## monoclinic HfO2 in P21/c, S on O's site next to S on O's site
DFT-r2SCAN results
remark: a level of S_O–S_O may be missing
ε(+4/+2) − Ev: 0.68 eV
ε(+2/0) − Ev: 1.72 eV
ε(0/-1) − Ev: 4.66 eV

## alpha-quartz germanium(IV) oxide, defect pair of a missing O atom and Hf replacing Ge (VO–HfGe)
DFT-r2SCAN results
ε(+2/0) − Ev: 2.40 eV

## ferroelectric orthorhombic zirconium(IV) oxide, Mo replacing Zr (MoZr)
r2SCAN with HSE06 band edges results
ε(+2/+1) − Ev: 2.49 eV
Ec − ε(+2/+1): 3.01 eV
ε(+1/0) − Ev: 2.73 eV
Ec − ε(+1/0): 2.76 eV
ε(0/-1) − Ev: 3.94 eV
Ec − ε(0/-1): 1.55 eV

## Ca2ThSi8O20 in I422, interstitial H
r2SCAN with HSE06 band edges results
ε(+1/-1) − Ev: 4.56 eV
Ec − ε(+1/-1): 2.23 eV